Calculated properties

compound, symmetry, case, theory, result
rhombohedral Au1 Cr1 Te2, #166, "(10-10) surface, 6.8 Å thick layer", optPBE-vdW, work function 4.8 eV
AuGaTe3, P-1, "(010) surface, 6.4 Å film", DFT (PBEsol), calculated band gap 0.2 eV
tetragonal Ni4 Ti1, #87, -, vdW-DF3-opt2, density of states within about 0.4 eV of the Fermi level 1.235 states/eV per atom
monoclinic Mo8 Nb1 W2, #12, "(110) surface, 8.3 Å thick layer", DFT (PBEsol), surface energy 3.5 J/m2